{"compound": "NbRuCu4 intermetallic", "space_group": "F-43m", "method": "r2SCAN meta-GGA", "electron-phonon coupling constant λ": 0.233, "electrons' mean free path at 300 K [nm]": 6.995}
{"compound": "Al2ZnNiIr2Ti3", "space_group": "Amm2", "method": "r2SCAN meta-GGA", "remark": "doubtful", "electron-phonon coupling constant λ": 0.451, "electrons' mean free path at 300 K [nm]": 2.788}
{"compound": "HfNb2WP4", "space_group": "Pmm2", "method": "DFT (PBEsol)", "remark": "doubtful", "electron-phonon coupling constant λ": 0.245, "electrons' mean free path at 300 K [nm]": 7.359}
{"compound": "V4CN3", "space_group": "Cmm2", "method": "r2SCAN meta-GGA", "electron-phonon coupling constant λ": 0.360, "electrons' mean free path at 300 K [nm]": 4.099}